{"compound": "amorphous Si3N4 with 4.3×10¹⁴ cm⁻² NH2 and 4.3×10¹⁴ cm⁻² NH", "system": "Mo(CO)6 adsorbed on a full inhibitor layer of 2,2,6,6-tetramethyl-3,5-heptanedione (enol) (bound by Hthd + NH2* → C11H19O2* + NH3; 1.7 per nm²), 1.16 nm² cell", "method": "transition-state theory on r2SCAN+rVV10", "remark": "not checked against measurements; one patch of a glass that a learned potential made; the slab has a lower form; with estimated vibrations", "log10 of the rate constant for non-dissociative desorption in s⁻¹ at 150 °C": 12.7}
{"compound": "hydroxylated monoclinic ZrO2(-111), with 4.5 bridging OH per nm²", "system": "tricarbonyl(trimethylenemethane)ruthenium adsorbed on a full inhibitor layer of 3-hexyne (bound by hexyne + H* → C6H11*; 3.0 per nm²), 1.33 nm² cell", "method": "transition-state theory on optB88-vdW//r2SCAN+rVV10", "remark": "not checked against measurements; with estimated vibrations", "log10 of the rate constant for non-dissociative desorption in s⁻¹ at 150 °C": 11.5, "log10 of the rate constant for non-dissociative desorption in s⁻¹ at 250 °C": 12.6}
{"compound": "bare Mo(110) surface", "system": "bis(tert-butylimido)bis(dimethylamido)molybdenum adsorbed on a full inhibitor layer of pyridine (bound by pyridine → C5H4N* + ½ H2; 4.6 per nm²), less one molecule per cell,, 1.54 nm² cell", "method": "transition-state theory on rev-vdW-DF2//r2SCAN+rVV10", "remark": "not checked against measurements; its electronic state is in doubt; with estimated vibrations", "log10 of the rate constant for non-dissociative desorption in s⁻¹ at 150 °C": 11.6}
{"compound": "bare W(110)", "system": "bis(cyclopentadienyl)dihydridomolybdenum adsorbed on a full inhibitor layer of acetic acid (bound by AcOH → C2H3O2* + ½ H2; 7.4 per nm²), 1.48 nm² cell", "method": "transition-state theory on r2SCAN+rVV10", "remark": "not checked against measurements; with estimated vibrations", "log10 of the rate constant for non-dissociative desorption in s⁻¹ at 150 °C": 12.3}
{"compound": "methyl-functionalized amorphous SiO2 (model of SiOCH) with 2.8 Si-CH3/nm² and 1.4 OH/nm²", "system": "tricarbonyl(2,3-dimethylbutadiene)ruthenium adsorbed on a full inhibitor layer of acetic acid (bound by AcOH + OH* → C2H3O2* + H2O; 0.7 per nm²), 1.45 nm² cell", "method": "transition-state theory on HSE06-D3(BJ)//r2SCAN+rVV10", "remark": "not checked against measurements; one patch of a glass that a learned potential made; the slab may have a lower form; with estimated vibrations", "log10 of the rate constant for non-dissociative desorption in s⁻¹ at 150 °C": 11.7, "log10 of the rate constant for non-dissociative desorption in s⁻¹ at 250 °C": 13.0}
{"compound": "Si(100)-(2×1), with one H on each dimer atom, carrying the product of MoO2Br2 → MoOBr2(H)* + O* (with what it took from the surface in brackets)", "system": "H2 adsorbed, 1.18 nm² cell", "method": "transition-state theory on rev-vdW-DF2//r2SCAN+rVV10", "remark": "not checked against measurements", "log10 of the rate constant for non-dissociative desorption in s⁻¹ at 150 °C": 12.5, "log10 of the rate constant for non-dissociative desorption in s⁻¹ at 250 °C": 12.4, "log10 of the rate constant for non-dissociative desorption in s⁻¹ at 350 °C": 12.3, "log10 of the rate constant for non-dissociative desorption in s⁻¹ at 450 °C": 12.3}
{"compound": "amorphous Si2N2O surface terminated with 1.7 NH2, 3.4 OH and 3.4 NH groups per nm²", "system": "MoO2Cl2 adsorbed on a full inhibitor layer of (dimethylamino)trimethylsilane (bound by SiMe3(NMe2) + H* → SiC3H9* + C2H7N; 2.5 per nm²), 1.18 nm² cell", "method": "transition-state theory on optB88-vdW//r2SCAN+rVV10", "remark": "not checked against measurements; one patch of a glass that a learned potential made; the slab has a lower form; with estimated vibrations", "log10 of the rate constant for non-dissociative desorption in s⁻¹ at 250 °C": 12.5}
{"compound": "bare Cu(111) surface", "system": "bis(ethylcyclopentadienyl)ruthenium adsorbed on a full inhibitor layer of ethanethiol (bound by EtSH → C2H5S* + ½ H2; 6.1 per nm²), 1.48 nm² cell", "method": "transition-state theory on optB88-vdW//r2SCAN+rVV10", "remark": "not checked against measurements; with estimated vibrations", "log10 of the rate constant for non-dissociative desorption in s⁻¹ at 150 °C": 12.1}
{"compound": "amorphous Al2O3 with 7.2 OH per nm²", "system": "Mo(CO)6 adsorbed on a full inhibitor layer of iodoethane (bound by EtI + H* → C2H5* + HI; 4.5 per nm²), less one molecule per cell,, 1.11 nm² cell", "method": "transition-state theory on rev-vdW-DF2//r2SCAN+rVV10", "remark": "not checked against measurements; one patch of a glass that a learned potential made; the slab has a lower form; with estimated vibrations", "log10 of the rate constant for non-dissociative desorption in s⁻¹ at 150 °C": 12.2}
{"compound": "clean (100)-oriented TiN surface", "system": "tricarbonyl(trimethylenemethane)ruthenium adsorbed on a full inhibitor layer of thiophene (bound by thiophene → C4H3S* + ½ H2; 3.9 per nm²), 1.78 nm² cell", "method": "transition-state theory on rev-vdW-DF2//r2SCAN+rVV10", "remark": "not checked against measurements; with estimated vibrations", "log10 of the rate constant for non-dissociative desorption in s⁻¹ at 150 °C": 12.3}
{"compound": "bare Ru(0001) surface", "system": "tricarbonyl(trimethylenemethane)ruthenium adsorbed on a full inhibitor layer of butylphosphonic acid (bound by BuPO3H2 → PC4H10O3* + ½ H2; 5.7 per nm²), less one molecule per cell,, 1.57 nm² cell", "method": "transition-state theory on optB88-vdW//r2SCAN+rVV10", "remark": "not checked against measurements; the reference layer relaxed to a lower form; with estimated vibrations", "log10 of the rate constant for non-dissociative desorption in s⁻¹ at 150 °C": 11.6, "log10 of the rate constant for non-dissociative desorption in s⁻¹ at 250 °C": 12.7}
{"compound": "OH-terminated amorphous HfO2 (6.7 OH nm⁻²)", "system": "tetrakis(ethylmethylamido)hafnium adsorbed on a full inhibitor layer of aniline (bound by aniline + OH* → C6H6N* + H2O; 4.2 per nm²), 1.19 nm² cell", "method": "transition-state theory on optB88-vdW//r2SCAN+rVV10", "remark": "not checked against measurements; crowded by its periodic images; one patch of a glass that a learned potential made; with estimated vibrations", "log10 of the rate constant for non-dissociative desorption in s⁻¹ at 150 °C": 8.3, "log10 of the rate constant for non-dissociative desorption in s⁻¹ at 250 °C": 10.6, "log10 of the rate constant for non-dissociative desorption in s⁻¹ at 350 °C": 12.2}